## wurtzite-stannite Cu₂HgSiS₄, substitutional Fe on the Hg site, 1 of 4 replaced
HSE06 results
unit-cell edge length a: 7.584 Å
b lattice parameter: 6.498 Å
lattice constant c: 6.257 Å
mean dopant–neighbour distance over the 4 closest atoms: 2.402 Å
relative variation of the volume per atom: -1.393 %

## Fe₄Pd₅ (space group I4/mmm, No. 139), substitutional Co on the Fe site, 1 of 12 replaced
r2SCAN results
unit-cell edge length a: 7.999 Å
lattice constant c: 3.897 Å
mean dopant–neighbour distance over the 12 closest atoms: 2.700 Å
relative variation of the volume per atom: -0.291 %